Within ωB97X-D3(BJ), gaseous Ti(SMe)4 (name: tetrakis(methanethiolato)titanium) is found to have a distance from the Ti centre to the nearest ligand S atom of 2.246 angstrom, a max. central atom-ligand distance d(Ti-S) of 2.268 angstrom, a smallest S–Ti–S bond angle of 104 deg and a maximum S–Ti–S valence angle of 116 deg.